{"compound": "LuScO2I2", "space_group": "Pma2", "method": "optB86b-vdW", "theoretical density [g/cm^3]": 6.20}
{"compound": "Ru2B3", "space_group": "P63/mmc", "method": "r2SCAN", "heat of formation [eV per atom]": -0.36}